Computed values

gaseous Cr(CO)5(CNMe), name: pentacarbonyl(methyl isocyanide)chromium
functional: G0W0@ωB97X-D3(BJ)//ωB97X-D3(BJ)
remark: not checked against measurements
vertical ionization energy from occupied level 1 (counted from the HOMO, degenerate levels as one): 7.4 eV
vertical ionization energy from occupied level 2 (counted from the HOMO, degenerate levels as one): 7.6 eV
vertical ionization energy from occupied level 3 (counted from the HOMO, degenerate levels as one): 12.9 eV
vertical ionization energy from occupied level 4 (counted from the HOMO, degenerate levels as one): 13.1 eV
vertical ionization energy from occupied level 5 (counted from the HOMO, degenerate levels as one): 13.7 eV
vertical ionization energy from occupied level 6 (counted from the HOMO, degenerate levels as one): 14.0 eV

gaseous In(OAc), name: (acetato)indium
functional: G0W0@ωB97X-D3(BJ)//ωB97X-D3(BJ)
vertical ionization energy from occupied level 1 (counted from the HOMO, degenerate levels as one): 9.1 eV

gaseous SnCl3(NEt2), name: trichloro(diethylamido)tin
functional: G0W0@ωB97X-D3(BJ)//ωB97X-D3(BJ)
vertical ionization energy from occupied level 1 (counted from the HOMO, degenerate levels as one): 9.2 eV

gaseous MoO2Br2, name: dibromodioxomolybdenum
functional: G0W0@ωB97X-D3(BJ)//ωB97X-D3(BJ)
remark: not checked against measurements
vertical ionization energy from occupied level 1 (counted from the HOMO, degenerate levels as one): 11.3 eV
vertical ionization energy from occupied level 2 (counted from the HOMO, degenerate levels as one): 11.6 eV
vertical ionization energy from occupied level 3 (counted from the HOMO, degenerate levels as one): 12.0 eV
vertical ionization energy from occupied level 4 (counted from the HOMO, degenerate levels as one): 12.3 eV
vertical ionization energy from occupied level 5 (counted from the HOMO, degenerate levels as one): 12.6 eV
vertical ionization energy from occupied level 6 (counted from the HOMO, degenerate levels as one): 13.3 eV

gaseous MoCl4(OH), name: tetrachloro(hydroxo)molybdenum
functional: G0W0@ωB97X-D3(BJ)//ωB97X-D3(BJ)
remark: not checked against measurements
vertical ionization energy from occupied level 1 (counted from the HOMO, degenerate levels as one): 9.5 eV
vertical ionization energy from occupied level 2 (counted from the HOMO, degenerate levels as one): 11.2 eV
vertical ionization energy from occupied level 3 (counted from the HOMO, degenerate levels as one): 11.4 eV
vertical ionization energy from occupied level 4 (counted from the HOMO, degenerate levels as one): 11.7 eV
vertical ionization energy from occupied level 5 (counted from the HOMO, degenerate levels as one): 11.9 eV
vertical ionization energy from occupied level 6 (counted from the HOMO, degenerate levels as one): 12.4 eV

gaseous Si(OMe)2(OEt), name: ethoxodimethoxosilicon
functional: G0W0@ωB97X-D3(BJ)//ωB97X-D3(BJ)
remark: not checked against measurements
vertical ionization energy from occupied level 1 (counted from the HOMO, degenerate levels as one): 7.9 eV
vertical ionization energy from occupied level 2 (counted from the HOMO, degenerate levels as one): 10.9 eV
vertical ionization energy from occupied level 3 (counted from the HOMO, degenerate levels as one): 11.1 eV
vertical ionization energy from occupied level 4 (counted from the HOMO, degenerate levels as one): 11.6 eV
vertical ionization energy from occupied level 5 (counted from the HOMO, degenerate levels as one): 11.9 eV
vertical ionization energy from occupied level 6 (counted from the HOMO, degenerate levels as one): 12.1 eV

gaseous OsCl, name: osmium monochloride
functional: G0W0@ωB97X-D3(BJ)//ωB97X-D3(BJ)
remark: not checked against measurements
vertical ionization energy from occupied level 1 (counted from the HOMO, degenerate levels as one): 7.8 eV
vertical ionization energy from occupied level 2 (counted from the HOMO, degenerate levels as one): 7.9 eV
vertical ionization energy from occupied level 3 (counted from the HOMO, degenerate levels as one): 9.2 eV
vertical ionization energy from occupied level 4 (counted from the HOMO, degenerate levels as one): 9.3 eV
vertical ionization energy from occupied level 5 (counted from the HOMO, degenerate levels as one): 9.6 eV
vertical ionization energy from occupied level 6 (counted from the HOMO, degenerate levels as one): 9.9 eV

gaseous TiCl3(SMe), name: trichloro(methanethiolato)titanium
functional: G0W0@ωB97X-D3(BJ)//ωB97X-D3(BJ)
remark: not checked against measurements
vertical ionization energy from occupied level 1 (counted from the HOMO, degenerate levels as one): 10.0 eV
vertical ionization energy from occupied level 2 (counted from the HOMO, degenerate levels as one): 11.1 eV
vertical ionization energy from occupied level 3 (counted from the HOMO, degenerate levels as one): 11.7 eV
vertical ionization energy from occupied level 4 (counted from the HOMO, degenerate levels as one): 12.1 eV
vertical ionization energy from occupied level 5 (counted from the HOMO, degenerate levels as one): 12.7 eV
vertical ionization energy from occupied level 6 (counted from the HOMO, degenerate levels as one): 13.2 eV